Computed values

| Formula | Symmetry | Case | Method | Remark | Result |
|---|---|---|---|---|---|
| RuO4 | C2/c | -3% biaxial strain in the (100) plane | r²SCAN+D3(BJ) | - | longest distance from Ru to its first shell of neighbours 1.688 Å; strain normal to the (100) plane 1.691 % |
| MgMoTiC | P63mc | - | HISS | - | theoretical band gap 0.00 eV |
| ZnSnBeSe3 | P3m1 | - | DFT (r2SCAN) | doubtful: it relaxed to a cell whose proportions differ from the given one's by over 8% | energy of formation -0.51 eV per atom |
| In7P2As3Sb2 | R3m | - | DFT-PBEsol | - | volume 29.2 Å³ per atom |
| Ir2CoPdSi2 | P3m1 | -3% biaxial strain in the (0001) plane | r²SCAN+rVV10 | - | net moment 0.20 μB per atom |
| AlSc3In2N6 | Pm | - | DFT-PBEsol | without LO-TO splitting | top optical phonon 647 cm⁻¹ |
| TiMnAu4Zn2 | P4/mmm | - | DFT (LDA) | - | net moment 0.47 μB per atom |
| C4H2N4S4 | C2/c | - | DD-RSH-CAM | - | theoretical smallest direct gap 6.151 eV |
| AlIn2PAs2 | Pm | -1% uniaxial strain along [001] | DFT-PBEsol | - | volume 25.3 Å³ per atom |
| ordered Cs0.5Rb0.5BrCl2 | R-3m | - | hybrid DFT (HSE06) | - | energy of formation -1.11 eV per atom |
| SbCl5 | P63/mmc | - | HSE06+D3 | - | mean electron mass 0.53 electron masses |
| Ni2Pt2Co3Mn3 | P4mm | - | DFT-PBEsol | - | density 11.98 g/cm³; mean distance to the nearest neighbour 2.457 Å; lattice constant a 2.799 Å; lattice constant c 15.03 Å; mean distance from the Mn site to its 8 nearest neighbours 2.415 Å |
| Pd5MnSi | P4/mmm | +3.6% biaxial strain in the (001) plane | TPSS | - | volume 15.4 Å³ per atom |
| AgKO2 | C2/c | - | vdW-DF2 | - | theoretical band gap 0.91 eV |
| CuCo4 | R-3m | - | DFT-PBEsol | - | net moment 1.27 μB per atom |
| ordered Hg0.8Zn0.2Se0.2Te0.8 | R3m | - | SevenNet-l3i5 (machine-learned potential) | - | energy of formation -0.23 eV per atom |